DFT results

Mn₂Nb₅O₄ [I4/mmm]; r²SCAN; magnetic moment 0.00 μB/atom
Sc2SnSe5 [P-1]; r²SCAN+rVV10; density 5.02 g/cm3; formation energy with respect to competing phases 22 meV per atom; cohesive energy (E_coh) 4.55 eV atom⁻¹
Cr₂NiO₆Zr [Pna2₁]; r²SCAN+U; density 5.53 g/cm3; formation energy with respect to competing phases 125 meV per atom
GaPtSi₂ [I4/mmm]; r²SCAN; magnetic moment 0.00 μB/atom
Hg3BeS4 [Pmn21]; r²SCAN; density 6.85 g/cm3; formation energy with respect to competing phases 46 meV per atom; cohesive energy (E_coh) 2.57 eV atom⁻¹
boron monoselenide [P6₃/mmc], without spin polarization; r²SCAN+rVV10; ΔHf -0.21 eV atom⁻¹
AlO₈RbSe₂ [P-3]; r²SCAN; bulk elastic modulus 29 GPa
Ga2TaO5 [Pca21]; r²SCAN; ΔHf -2.42 eV atom⁻¹
FeRuY₂ [I4/mmm], (112) facet; r²SCAN; surface energy γ 1.16 J m-2
O₁₀Y₆ [C2/m]; r²SCAN; average volume per atom 14.3 A^3/atom
Nd₂NiO₆Pt [P2₁/c]; r²SCAN (remark: 4f levels left out); calculated band gap 1.87 eV
Ge₂O₅W [P-1]; r²SCAN; calculated band gap 0.62 eV
Mo₂O₆Sr [C2/m]; r²SCAN; ΔHf -2.47 eV atom⁻¹
AuBi₂IrY₂ [P-4m2]; r²SCAN+D4; shear modulus G 43 GPa; E-modulus 112 GPa
AlN₆Ta₃ [R-3]; r²SCAN; average volume per atom 11.0 A^3/atom
Bi5Fe7O18 [C2]; HSE; calculated min. direct gap 2.70 eV
NbN2 [C2/m]; r²SCAN; density 4.35 g/cm3; formation energy with respect to competing phases 47 meV per atom; cohesive energy (E_coh) 6.25 eV atom⁻¹
CdMoTe₂ [Cm]; r²SCAN+rVV10; ΔHf -0.36 eV atom⁻¹
Mn2GaC MAX phase [P63/mmc], double counting: fixed, bands: r2scan, kelvin: 600; r²SCAN+DMFT at 600 K with a fixed double counting; magnetic-ion PDOS normalized to the total DOS at the poorer DMFT gap edge (0 when the gap is absent or determined by a wide band) 0.00 %
CaPd4Si2 [P42/mnm]; r²SCAN; density 7.58 g/cm3; formation energy with respect to competing phases 21 meV per atom; cohesive energy (E_coh) 4.74 eV atom⁻¹; density of states at the Fermi level 0.51 per eV per atom
Sn3Ge [Pmma]; r²SCAN; shear modulus G 29 GPa; E-modulus 71 GPa
rhodochrosite (manganese carbonate) [R-3c]; r²SCAN+U; calculated band gap 4.32 eV
Cu₃O₄Sr [P4/mmm]; a test of r²SCAN+U's magnetic order (no splitting calculated) (remark: not an altermagnet); average altermagnetic spin splitting (HSE06) 0.000 eV
magnesium metasilicate [Fddd]; a fit to the RPA's screening (on r²SCAN's bands); range-separation parameter 1.48 Å⁻¹
AcLi₂O₆V₂ [I4/mmm]; r²SCAN; ΔHf -2.67 eV atom⁻¹
B₆Mn₂₂Re [Cm]; r²SCAN (remark: the magnetic order is undecided); magnetic moment 0.00 μB/atom
BSc₄ [I4/mmm]; r²SCAN; largest local moment 0.11 μ_B; saturation magnetisation μ_0M_s 0.10 T; abs(P(EF)) 68 %; ferromagnetic stabilization energy relative to the lowest competing magnetic order 7 meV per magnetic atom
Fe₄MnTi [F-43m]; r²SCAN; magnetic moment 1.89 μB/atom
AuMg₂Zr [R-3]; r²SCAN; magnetic moment 0.23 μB/atom
BiNi₃O₆ [Pc]; r²SCAN+U+rVV10; calculated min. direct gap 0.52 eV
CMn₄Rh₅ [P4₂/m]; r²SCAN; density 9.29 g/cm3; formation energy with respect to competing phases 131 meV per atom; cohesive energy (E_coh) 4.98 eV atom⁻¹; density of states at the Fermi level 0.65 per eV per atom
HfNb2O5 [P21/c]; r²SCAN; average volume per atom 11.2 A^3/atom